Simulation summary

Compound & Symmetry & Case & Theory & Result \\
\hline
ordered Ga₀.₇₅Al₀.₂₅P₀.₅Sb₀.₅ (11-20) surface & P3m1 & 8.2 Å film & DFT (r2SCAN) & mean NN distance 2.409 Å; slab thickness d between the centres of the outermost atoms 7.207 Å; minimum interatomic distance 2.302 Å \\
ordered In₀.₆Al₀.₄P₀.₈As₀.₂ (010) surface & Imm2 & 4.1 Å film & DFT (PBEsol) & mean NN distance 2.402 Å; slab thickness d between the centres of the outermost atoms 3.708 Å; minimum interatomic distance 2.294 Å \\
Pt₂Ca (10-10) surface & P6₃/mmc & 13.9 Å film & DFT (r2SCAN) & mean NN distance 2.801 Å; slab thickness d between the centres of the outermost atoms 12.48 Å; minimum interatomic distance 2.589 Å \\
W₆Ta & - & (10-10) thin film, about 10 Å thick ({541} on the underlying cubic axes), with Re for the outermost W & DFT (PBEsol) & mean NN distance 2.638 Å; z_max − z_min of the atomic positions 9.268 Å; nearest-neighbour distance from a substitution site to the rest of the slab 2.481 Å \\